{"formula": "Zr6Pd16Si7", "sg": "R3m, #160", "xc": "r²SCAN", "calculated density [g/cc]": 8.91, "energy relative to the most stable decomposition products [meV atom⁻¹]": 178, "cohesive energy [eV/atom]": 5.27, "N(E_F) [per eV per atom]": 0.47}
{"formula": "sillimanite (Al2SiO5)", "case": "ion: O, by: vacancy, directions: 1", "xc": "r²SCAN (on a learned potential's structures, which DFT didn't relax again where its forces were small, with any size correction from that potential's own relaxations)", "remark": "here with no correction for the supercell's size", "activation energy for oxygen migration by the vacancy mechanism along the most favourable path [eV]": 2.87}
{"formula": "Ta (tantalum)", "sg": "P6/mmm, #191", "xc": "r²SCAN", "area-weighted mean surface energy from the Wulff construction [J m⁻²]": 2.52, "ECS flatness": 1, "Wulff shape elongation": 1.02, "sphericity Ψ of the equilibrium particle shape": 0.98, "energy of formation for a particle 5 nanometres in size [eV/atom]": 0.471, "experiment": "Ta (bcc, Im-3m): mean surface energy = 2.8 J/m²"}
{"formula": "Ni7Pt25", "sg": "R-3m", "case": "(0001) surface, slab: large", "xc": "r²SCAN", "ΔE_ads(H2O) at the r²SCAN level [eV]": -0.33}
{"formula": "Na8Au2Te5Cl30", "sg": "P-1, #2", "xc": "r²SCAN+rVV10", "formation enthalpy [eV/atom]": -1.21}
{"formula": "Mg2In2O5", "sg": "Pbam", "xc": "r²SCAN", "calculated density [g/cc]": 6.01, "energy relative to the most stable decomposition products [meV atom⁻¹]": 89, "cohesive energy [eV/atom]": 4.75}
{"formula": "WCrCo2B2", "sg": "Pmn21, #31", "xc": "r²SCAN", "calculated density [g/cc]": 10.76, "energy relative to the most stable decomposition products [meV atom⁻¹]": 44, "cohesive energy [eV/atom]": 5.83, "N(E_F) [per eV per atom]": 0.53}
{"formula": "Yb2HfTa2C5", "sg": "P2/m", "case": "interstitial He", "xc": "r²SCAN", "binding energy of a single interstitial He atom [eV]": -0.97, "volume change on inserting one He atom [Å³]": 3.4, "ΔM_tot of the cell on adding one He atom [Bohr magnetons]": 1.01}
{"formula": "MgZn2O3", "sg": "Cmc21", "case": "(100) surface", "xc": "r²SCAN", "ionization potential [eV]": 6.47}
{"formula": "Mg6CdMnGa8Al8O32", "sg": "P1, #1", "xc": "r²SCAN", "formation enthalpy [eV/atom]": -2.71}
{"formula": "Rh2Bi", "sg": "P63/mmc, #194", "xc": "r²SCAN+rVV10", "magnetic moment [μB per atom]": 0.00}
{"formula": "Pt3Ag2Au4", "sg": "P-3m1, #164", "xc": "r²SCAN+rVV10", "mean atomic volume [A^3/atom]": 16.3}